Task: estimate the hybrid DFT (HSE06) result for MnAlCl6 (No. 5).
Answer: calculated band gap 1.42 eV

Q: What does hybrid DFT (HSE06) give for Gd2Ta2O7Cl2 (C2/m)?
A: The calculated band gap is 4.64 eV.

Q: What does hybrid DFT (HSE06) give for V2O4F (No. 9)?
A: The calculated band gap is 2.78 eV.

Task: estimate the hybrid DFT (HSE06) result for C4H8Cl4O2Te (No. 63).
Answer: calculated band gap 3.65 eV

Task: estimate the DFT (r2SCAN) result for ScHf4Fe5 (No. 123).
Answer: calculated band gap 0.00 eV

Task: estimate the hybrid DFT (HSE06) result for KLiPaCl6 (P-31c).
Answer: calculated band gap 3.47 eV

Task: estimate the hybrid DFT (HSE06) result for Cd2SnBr6 (No. 12).
Answer: calculated band gap 3.04 eV

Q: What does hybrid DFT (HSE06) give for Cu3BrF4 (No. 15)?
A: The calculated band gap is 0.29 eV.